crystal, symmetry, case, functional, remark, computed electronic band gap [eV], experimental value
In6P3AsSb2, P3m1, -0.5% uniaxial strain along [1-100], SG4, -, 0.0, -
Cu1 Mg1 Nb1 Ni1, No. 216, -, HSEsol, -, 0.0, -
Nb4Ir4Ga2BiSb, I-4, -, mBEEF, -, 0.5, -
Cs1 O3 Rb1 Sn2, No. 166, biaxially strained by -2.4% in the (10-10) plane, SCAN+rVV10, -, 1.1, -
cadmium stannate, No. 55, -, DD-r2SCANH, -, 2.9, -
Ca3 La2, No. 166, under 2 GPa pressure, HSE06, -, 0.0, -
Ge1 Ni2 Pd1, No. 123, -, HSE06, -, 0.0, -
thallium bismuth telluride, No. 160, -, BEEF-vdW, -, 0.7, -
CdSc2Se4, P-42m, on the lattice of CdGa2Se4, DD-r2SCANH, -, 2.9, -
C1 Ge4 Sn1, No. 44, under 3 GPa pressure, HISS, -, 0.0, -
Ga1 Mg2, No. 189, fixed Mg2Si cell, PBEsol+D3, -, 0.0, -
B4 Ca1 Ti1, No. 191, -, HSE06, -, 0.0, -
orthorhombic cesium lead bromide, -, -1.6% [010] uniaxial strain, DD-r2SCANH, -, 4.9, -
Ni1 O4 Ta1, No. 22, fixed FeTaO4 cell, HISS, doubtful, 1.7, -
Ag1 Pd3, No. 166, -, r2SCAN+SOC, -, 0.0, -
HfSSe, Pnma, -, PBEsol, -, 0.7, -
Cd1 Cu2 S1 Se3 Sn1, No. 8, -, HSE06, -, 0.8, -
MoCu, Pmma, -, HSE12s, -, 0.0, -
Al5As2Sb3, Imm2, -, HSE06, -, 1.4, -
Ca2 Ir1, No. 225, -, SCAN, -, 0.0, -
Cs5ClI4, Immm, on the lattice of Rb5ClI4, HSE06, -, 5.2, -
BaCu2HfS4, I222, +1.2% uniaxial strain along [100], GW (G0W0@r2SCAN), -, 2.2, -
Cd2 Pb1 S3, No. 44, -, WC, -, 1.8, -
η-AuSn4, No. 68, -, AM05, -, 0.0, -
Al1 C1 O1 Y1, No. 186, -, r2SCAN, -, 1.7, -
Ga1 Ge2 Sr1 Zn1, No. 119, fixed SrMgGaGe2 cell, r2SCAN, -, 0.0, -
Al1 Ga5 P4 Sb2, No. 25, -, B1WC, -, 1.1, -
3C-silicon carbide, -, "+4.5% biaxial strain parallel to (111), zero out-of-plane strain", HISS, -, 2.6, "unstrained SiC (3C, F-43m): band gap = 2.2 eV (bulk)"
Ba1 O6 Pt2 Zn1, No. 38, -, HSE06, -, 2.4, -
Cd3 Sn1 Zn2, No. 123, -, HSE06, -, 0.0, -
Pb5 S1 Te4, No. 12, -, HSE12, -, 1.2, -
PtGaSi, P4/nmm, -, MS2, -, 0.0, -